First-principles data

SevenNet-0 (machine-learned potential) predicts that MoP2 (space group P6/mmm) has a mean atomic volume of 13 Å³/atom.
HSE predicts that CdZn2O3 (space group P3m1) (+1.5% biaxial strain in the (10-10) plane) has a calculated direct band gap of 1.085 eV.
GGA-PBEsol predicts that rhombohedral lanthanum aluminate has an electron effective mass m* of 0.79 mₑ.
DD-PBE0 gives Cs₂PoBr₆ (space group Fm3̄m, no. 225) a calculated direct band gap of 4.394 eV.
GGA-PBEsol predicts that La2Sn2Ge (space group Cmcm) has a formation energy of -0.7 eV/atom.
GGA-PBEsol gives NbVNi₁₂In₂ (space group I4/mmm, no. 139) a formation energy of -0.2 eV/atom.
GGA-PBEsol predicts that Sn₄CGe₃ (space group P3m1, no. 156) (strained +1.8% in shear between [0001] and [11̄00]) has a ΔE vs. the undeformed cell of 0.624 meV/atom and a shearing stress of 0.447 GPa.
LDA predicts that Sb₄TeSe₃Cl₄ (space group P3m1, no. 156) (biaxial ε_∥ = -2.4%, (0001) plane) has a calculated direct band gap of 0.753 eV.
optB86b-vdW gives PdCo₂PtGe₂ (space group Amm2, no. 38) a calculated electronic band gap of 0.0 eV.
PBEsol+DMFT predicts that cubic perovskite samarium nickelate (relaxed from Pm-3m) has a maximum dynamically screened moment of a d shell in the paramagnetic state of 0.443 μ_B, an instantaneous d-shell moment (maximum over sites) of 1.297 μ_B and a m*/m_band of 2.365.
HSE gives Fe₅Sn₂Si (space group Cmmm, no. 65) (remark: not the ground state; doubtful: the run may have ended in a false, metastable or unconverged electronic or spin state) a mean density of states in a window of roughly ±0.4 eV centred on E_F of 0.367 states/eV per atom, a spin polarization near the Fermi level of -32.13 % and a largest local spin magnetic moment μ_spin of 3.055 μ_B.
r²SCAN predicts that Ga3NP2 (space group P3m1) has a unit cell dimension a of 3.648 Å, a lattice parameter c of 17.91 Å, a mass density of 4.586 g/cm³ and a mean nearest-neighbour (NN) spacing of 2.158 Å.